According to rev-vdW-DF2, the band of the O-H stretch of weakly hydrogen-bonded OH bonded to Si (the higher in wavenumber of 2 such; 3 modes per cell) at the reacting site before the step O-H* + SiMe3Cl → O-SiMe2Cl* + CH4 on low-cristobalite SiO2(101) (single-silanol coverage: 4.9 nm⁻²) (A_cell = 1.6 nm²) (remark: such values missed their lab check in r2SCAN+rVV10) has an ω_harm (intensity-weighted mean) of 3622 cm⁻¹.